DFT results

DFT-LDA gives SnSe2 (Fd-3m) (remark: doubtful) a k at 589 nm of 0.620.